ordered Sn0.5Ge0.5S0.5Se0.5 (Pm), neutral sulfur monovacancy (next to 2 Ge and 1 Sn), 32-atom supercell, referenced to the pure elements by r²SCAN+rVV10 => E_f 2.52 eV